First-principles data

compound, symmetry, case, method, remark, mean electronic relative permittivity, long-wavelength refractive index (mean over directions)
Ba₃NF₃, Pm-3m, -, PBEsol, doubtful, 5.275, 2.297
Ca₂SnTe₃ (calcium tin telluride), Immm, +2% uniaxial strain along [010], PBEsol, doubtful, 11.99, 3.462